Computed values

Compound	Case	Theory	Remark	Result
a free-standing (111) film of 5 cation layers cut from polar orthorhombic (Pca21) Hf0.5Zr0.5O2	polar axis c, Hf and Zr in alternate planes, with 3 H2O taken up on each face per 45 Å² cell	r2SCAN+rVV10	not checked against measurements	mean nearest-neighbor cation–anion distance in cation layer 1 from the polarization's positive face 2.120 Å; mean nearest-neighbor cation–anion distance in cation layer 2 from the polarization's positive face 2.125 Å; mean nearest-neighbor cation–anion distance in cation layer 3 from the polarization's positive face 2.130 Å; mean nearest-neighbor cation–anion distance in cation layer 4 from the polarization's positive face 2.128 Å; mean nearest-neighbor cation–anion distance in cation layer 5 from the polarization's positive face 2.135 Å
a free-standing (111) film of 5 cation layers cut from cubic P-43m HfO2	at +1.5% biaxial strain, bare, held to its symmetry	r2SCAN+rVV10	not checked against measurements; keeps its phase only while its symmetry is held	mean nearest-neighbor cation–anion distance in cation layer 1 from the polarization's positive face 2.170 Å; mean nearest-neighbor cation–anion distance in cation layer 2 from the polarization's positive face 2.163 Å; mean nearest-neighbor cation–anion distance in cation layer 3 from the polarization's positive face 2.168 Å; mean nearest-neighbor cation–anion distance in cation layer 4 from the polarization's positive face 2.165 Å; mean nearest-neighbor cation–anion distance in cation layer 5 from the polarization's positive face 2.171 Å
free-standing ZrO2 slab (parent phase: polar orthorhombic Pca21, orientation: (101), cation layers: 8)	polarization axis c, -1.5% applied biaxial strain, 1 OH⁻ bound to the positively poled surface and as many H⁺ to the negatively poled one per 36 Å² cell	r2SCAN+rVV10	not checked against measurements	mean nearest-neighbor cation–anion distance in cation layer 1 from the polarization's positive face 2.077 Å; mean nearest-neighbor cation–anion distance in cation layer 2 from the polarization's positive face 2.167 Å; mean nearest-neighbor cation–anion distance in cation layer 3 from the polarization's positive face 2.150 Å; mean nearest-neighbor cation–anion distance in cation layer 4 from the polarization's positive face 2.139 Å; mean nearest-neighbor cation–anion distance in cation layer 5 from the polarization's positive face 2.138 Å; mean nearest-neighbor cation–anion distance in cation layer 6 from the polarization's positive face 2.138 Å